a-SiO₂ with 4.1 F atoms/nm², etch step (*O)2SiF2 + FNO(g) → (*O)SiF3 + *ONO (FNO breaking the Si-O back bond; once the site has reacted with 1 HF), at the Si that starts bonded to F at 1.56, F at 1.57, O at 1.60 and O at 1.60 Å, whose 1.60 Å bond breaks, 1.45 nm² cell by r2SCAN+rVV10 (remark: not checked against measurements; one patch of a glass that a learned potential made; one site of one small amorphous model; the surface is metastable, as it has a lower form) -> energy change on adsorption of the intact reactant (negative if bound) -0.43 eV, energy of the product state with respect to the non-interacting reactants -0.36 eV, reaction energy from separated reactants to product at the most favorable site found -0.53 eV